| crystal | symmetry | case | method | remark | result |
|---|---|---|---|---|---|
| the gas-phase ion-pair formation e⁻ + SiOCl2 → SiOCl⁺ + Cl⁻ + e⁻ | - | - | r²SCAN-D4//ωB97X-D3(BJ) | not checked against measurements | E<sub>th</sub> (thermochemical, 0 K) 10.09 eV |
| InGaZnO<sub>4</sub> (amorphous, low density, 4.75 g/cm³) | - | O atom (bonded to 1 In and 2 Zn; 2.98 Å from the defect) at interstitial H (charge +1; as a hydroxyl; nearest metals Zn at 2.4 Å, Ga at 2.5 Å, Zn at 2.7 Å, Zn at 3.3 Å and Zn at 3.3 Å) | r2SCAN | not checked against measurements; a learned potential made the glass; includes a lasting rearrangement of the glass; without the cell's charged background, about 0.2 eV higher per unit of positive charge; with the core hole its sign may differ | initial-state ΔBE(O 1s) vs. the O mean in the defect-free film -0.17 eV; ΔE<sub>B</sub>(O 1s, initial state) with respect to the same site in the defect-free cell 0.43 eV |
| gaseous RhH⁻ | - | doublet, anion of: rhodium monohydride | ωB97X-D3(BJ) | - | zero-point vibrational energy 0.116 eV; harm. freq. 1873 cm-1 |
| one Ir atom on free-standing pristine monolayer 1T-HfS2 | - | - | rev-vdW-DF2 on r²SCAN+rVV10 geometries | the same calculation in r2SCAN+rVV10 missed its lab check | binding energy at the most stable site, relative to the free atom (positive = bound) 5.23 eV |
| NiAl (CsCl prototype), Σ5 (210)[001] symmetric tilt GB, S on Ni site | - | one solute atom per 0.73 nm² | RPBE | not checked against measurements | Rice-Wang change in cleavage work per impurity atom (negative when embrittling), impurity left in place on cleavage -2.45 eV |
| gaseous FeF(CO)2 | - | name: dicarbonylfluoroiron | CCSD(T)//ωB97X-D3(BJ) | not checked against measurements | vertical detachment energy (VDE) of the anion 2.41 eV |
| single Ti atom on free-standing monolayer 1H-MoS<sub>2</sub> with one S of the top layer substituted by O | - | - | HSE06+rVV10 on r²SCAN+rVV10 geometries | not checked against measurements; assumes that the spin changes freely | activation energy for passing through the sheet from above, starting from the landing site 2.29 eV; activation energy for passing through the sheet from below, starting from the landing site 1.22 eV |
| metal–ferroelectric–metal stack (P4mm PbTiO<sub>3</sub> (001) film, RhAl (001) electrodes with Rh termination, short-circuited) | - | 17 cation planes thick, ending in PbO, CsCl-type RhAl strained to fit the film, abrupt single-domain model | r²SCAN+rVV10 | not checked against measurements | lower principal epitaxial strain of the electrode on the film (tensile positive) -7.8 %; principal strain ε<sub>max</sub> of the electrode constrained to the film lattice (negative if compressive) -7.8 % |
| ordered Sc<sub>0.125</sub>Al<sub>0.875</sub>N | Cm, no. 8 | boron replacing aluminum (B<sub>Al</sub>), an ordered alloy, on the 4b site with 4 N neighbours at a mean 1.89 Å | r2SCAN | this charge state isn't settled | minimum B–N interatomic distance in charge state +2 1.57 angstrom; boron displacement from the lattice site in the +2 charge state 0.29 angstrom; minimum B–N interatomic distance in charge state +1 1.50 angstrom; boron displacement from the lattice site in the +1 charge state 0.51 angstrom |
| F on O's site in a stack of monoclinic ZrO2(010) between TiN(001) electrodes with 5.5 more O per nm² | - | 2.0 Å from the electrode's outer plane at interface 1, at a site bonded to 1 Ti + 2 Zr, 9.2×10¹³ per cm² | HSE06 | one site in one model | change in the electrode's Bader electron count caused by the defect 0.36; q<sub>B</sub>(F), the net Bader charge -0.81 e |
| Si-terminated (100) surface of fluorite CoSi<sub>2</sub> after random deposition of 8.0 O atoms/nm² and annealing | - | mean of 2 samples, 113 Å² surface cell | r²SCAN + Boltzmann transport | this method missed its lab check on pure metals; the bare face reconstructs in this cell | fraction of drift momentum lost in surface scattering, 1 - p (0 if specular) 0.768; one surface's contribution to (ρ − ρ<sub>0</sub>)d in a thick film 12.58 μΩ cm nm |
| β-gallium oxide | - | gold replacing gallium (Au<sub>Ga</sub>), on the 4i site with 6 O neighbours at a mean 2.00 Å | DD-RSH-CAM | - | highest stable charge q 2 e; q<sub>min</sub> (lowest stable charge state) -2 e |
| clean C54-TiSi<sub>2</sub>(001) | - | surface Ti atom (bonded to 7 Si, and to N of the adsorbate; 0.2 Å above the adsorbate-free surface's top heavy atom) beside intact adsorbed SiMe3(NMe2), coverage 0.64 per nm² | r²SCAN+rVV10 | the thin slab distorts; the surface is metastable, as it has a lower form; a bond of the surface opens | smallest bond length d(Ti–Si) 2.60 angstrom; Ti-Si bond length (max) 2.96 angstrom; substrate–adsorbate bond distance d(Ti–N) 2.40 angstrom |
| hydrogenated amorphous SiC with 42 atomic percent hydrogen (simulated as Si<sub>40</sub>C<sub>44</sub>H<sub>60</sub>) | - | one Kr atom, at one cell's lowest site, centred 1.64 Å from the nearest atom of the undisturbed glass, closest contact Kr to H 2.37 Å | PBE0-D3(BJ) on r²SCAN+rVV10 geometries | not checked against measurements; the glass is a bond-switching model | solution energy (relative to the free gas, negative if bound) 0.55 eV |
| the gas-phase dissociation InH3(NMe3)⁻ (in loosely held pieces) → InH2(NMe3) + H⁻ | - | - | ωB97M-V//ωB97X-D3(BJ) | not checked against measurements; the ion is at best metastable; a dipole-bound anion wouldn't show in this basis | dissociation energy at 0 K 2.21 eV |
| amorphous carbon-doped silicon oxide (SiCOH) with a methyl/Si molar ratio of two thirds (represented by Si<sub>27</sub>C<sub>18</sub>O<sub>45</sub>H<sub>54</sub>) | - | reaction Si-O + H2 → Si-H + H-O of one molecule with one Si-O bond, at one 1.61 Å bond picked as typical, with the attacked Si bonded to 4 O, and the leaving O to 2 Si at an angle of 145° to the bond | PBE0-D3(BJ) on r²SCAN+rVV10 geometries | the same calculation in r2SCAN+rVV10 missed its lab check on reaction energies; the glass is a bond-switching model | energy of reaction from the separated gas molecule and glass, negative when energetically favored 1.19 eV |
| AgPd<sub>5</sub>P | P4/mmm, no. 123 | - | r²SCAN + Boltzmann transport | this method missed its lab check | a-axis phonon-limited resistivity at 295 K 8.87 uOhm cm; electron-phonon resistivity at 295 K along [001] 10.6 uOhm cm; direction-averaged phonon-limited resistivity at 295 K 9.39 uOhm cm |
| Cl-covered Si(001)-2×1 | - | reaction GeH4(g) + Cl* → H* + GeH3Cl(g) (exchange with a surface group; the two bonds swap partners) at a surface Si atom, 2.36 nm² cell | rev-vdW-DF2//r²SCAN+rVV10 | not checked against measurements | binding energy before reaction (negative if bound) -0.11 eV; energy of the separated products relative to the separated reactants 0.24 eV; reaction energy from separated reactants to adsorbed products, before desorption 0.27 eV; energy of desorption of the gaseous product -0.03 eV |
| O-precovered Ru(0001) (0.25 ML, hcp sites, 2×2) | - | surface Ru atom (bonded to H and 9 Ru, and to C of the adsorbate; 1.2 Å below the adsorbate-free surface's top heavy atom) beside intact adsorbed RuCp2, coverage 0.99 per nm² | RPBE ΔSCF on r²SCAN+rVV10 geometries | its lab check passed, but had no case like this | Ru 3d5/2 core-level binding energy relative to E<sub>F</sub> (calibrated against one experimental peak) 279.63 eV; binding energy offset of the ruthenium 3d5/2 photoemission peak from the substrate's own peak -0.37 eV |
| indium gallium oxide (amorphous, 3 In per 1 Ga) | - | In atom (bonded to 6 O at 2.06 to 2.45 Å), defect-free, quenched sample 2 | HSE06 on r²SCAN geometries | such values missed their lab check, which had only other elements; a learned potential made the glass | ¹¹⁵In C_Q -213 MHz |
| surface reaction RuH<sub>2</sub>(PF<sub>3</sub>)<sub>4</sub>* + H* → RuH(PF<sub>3</sub>)<sub>4</sub>* + H<sub>2</sub>* on the Al-terminated RuAl(100) surface | - | - | optB88-vdW//rev-vdW-DF2 | the same calculation in rev-vdW-DF2 missed its lab check | reaction barrier referenced to the separately adsorbed reactants 0.08 eV |
| Mn_4 on single-layer WS<sub>2</sub> | - | lowest form found, unreacted with the surface | HSE06+D3(BJ)//r²SCAN+rVV10 | the same calculation in r2SCAN+rVV10 missed its lab check; rests on an intact structure that is metastable against reacting with the surface | dissociation energy into adsorbed 2-atom and 2-atom clusters 1.63 eV |
| LuPt | Pnma | r2SCAN structure, axes b < c < a | PBEsol | - | ballistic-limit conductance per cross-sectional area, current crossing the (001) plane 0.404 ×10¹⁵ S/m²; ballistic-limit conductance per cross-sectional area, current crossing the (100) plane 0.506 ×10¹⁵ S/m²; ballistic-limit conductance per cross-sectional area, current crossing the (010) plane 0.587 ×10¹⁵ S/m²; ballistic-limit conductance per cross-sectional area, current crossing the (110) plane 0.562 ×10¹⁵ S/m²; ballistic-limit conductance per cross-sectional area, current crossing the (101) plane 0.437 ×10¹⁵ S/m²; ballistic-limit conductance per cross-sectional area, current crossing the (011) plane 0.505 ×10¹⁵ S/m² |
| the reaction Al(CH3CH(CH2)CH3)Cl2* → Al(CH3CH(CH2)CH3)Cl* + Cl* on Al/Rh-terminated RhAl(110) | - | - | RPBE//rev-vdW-DF2 | this method puts whole depositions too far uphill | reaction energy with each species adsorbed separately -0.08 eV |
| the gas-phase dissociation SiCl(OMe)2⁺ → SiCl(OMe)⁺ + OCH3 | - | - | ωB97M-V//ωB97X-D3(BJ) | not checked against measurements | dissociation energy at 0 K 5.25 eV |
| F at an interstitial site in amorphous In-Ga oxide (In:Ga = 2:1 at. ratio) | - | at a site where it rests at charge -1 as a fluoride ion, with F bonded to Ga at 1.87 Å, In at 2.24 Å, Fermi level at the conduction band minimum, against ½F2 | DD-PBE0 | a learned potential made the glass; not checked against measurements; one site in one model | E<sub>f</sub> (q = -1) -3.17 eV |
| amorphous InGaZnO_x (In/Ga/Zn molar ratio 1/3/2) | - | O atom (bonded to 2 Ga and 1 Zn; 3.65 Å from the defect) at interstitial H (charge -1; as H on metal; nearest metals Ga at 1.5 Å, Zn at 2.6 Å, Ga at 3.0 Å, Ga at 3.0 Å and Ga at 3.1 Å) | r2SCAN | such values missed their lab check; a learned potential made the glass; usually not the lowest form at this charge | ¹⁷O C_Q 4.36 MHz; η (EFG) 0.85 |
| amorphous TiO<sub>2</sub> surface with an OH density of 4.1 nm⁻² | - | reaction O-H* + MoCl5 → O-MoCl4* + HCl at a full inhibitor layer of aniline (bound by aniline + OH* → C6H6N* + H2O; 2.7 per nm²), less one molecule per cell,, 1.46 nm² cell | r²SCAN+rVV10 | not checked against measurements; from a constrained structure, not a true saddle; one patch of a glass that a learned potential made; the products lie above the transition state | energy of the transition state with respect to the separated reactants -1.32 eV; transition-state energy difference between the inhibited and uninhibited surfaces (inhibited − uninhibited, each at its best site) -0.34 eV |
| SiF<sub>2</sub>N(CH<sub>3</sub>)<sub>2</sub>* → N(CH<sub>3</sub>)<sub>2</sub>* + SiF<sub>2</sub>* on Si-terminated NbSi<sub>2</sub>(10-12) | - | - | rev-vdW-DF2 | - | d(N–Si) at the transition state for the bond being cleaved 2.77 angstrom; TS imaginary mode frequency with a frozen slab (absolute value) 208 cm-1; total net Bader charge of the adsorbed species in the TS geometry -0.82 e; ΔE<sub>ZPE</sub>‡ for the forward reaction -0.05 eV |
| BaSi (barium monosilicide) | Cmcm, no. 63 | r2SCAN structure, axes c < a < b | r²SCAN + SOC | - | ballistic-limit conductance per cross-sectional area, current crossing the (001) plane 0.147 ×10¹⁵ S/m²; ballistic-limit conductance per cross-sectional area, current crossing the (100) plane 0.0779 ×10¹⁵ S/m²; ballistic-limit conductance per cross-sectional area, current crossing the (010) plane 0.0563 ×10¹⁵ S/m²; ballistic-limit conductance per cross-sectional area, current crossing the (110) plane 0.0801 ×10¹⁵ S/m²; ballistic-limit conductance per cross-sectional area, current crossing the (101) plane 0.126 ×10¹⁵ S/m²; ballistic-limit conductance per cross-sectional area, current crossing the (011) plane 0.141 ×10¹⁵ S/m² |
| gas-phase dissociative electron attachment e⁻ + SbH2Ph → SbHPh⁻ + H | - | - | r²SCAN-D4//ωB97X-D3(BJ) | not checked against measurements | E<sub>th</sub> (thermochemical, 0 K) 1.18 eV |
| gaseous ZrCl3(NCO) | - | name: trichloro(isocyanato)zirconium | r²SCAN-D4//ωB97X-D3(BJ) | not checked against measurements | first vertical ionization energy 10.80 eV; adiabatic IE 10.72 eV; vertical electron affinity (VEA) 0.96 eV; EA (adiabatic) 1.54 eV; vertical detachment energy (VDE) of the anion 2.18 eV |